DFT results

compound	system	theory	remark	electric quadrupole coupling constant C_Q of the O-17 nucleus [MHz]
amorphous mixed oxide of indium, gallium and zinc in the atomic proportions 4:2:3	O atom (bonded to 2 In, 1 Ga and 1 Zn; 2.47 Å from the defect) at an O vacancy (charge 0; the missing O was bonded to 2 In and 2 Zn; nearest metals In at 2.1 Å, Zn at 2.1 Å, Zn at 2.6 Å, In at 3.2 Å and In at 3.5 Å)	HSE06 on r2SCAN geometries	such values missed their lab check; a learned potential made the glass; it may ionize in a larger cell; includes a lasting rearrangement of the glass	2.44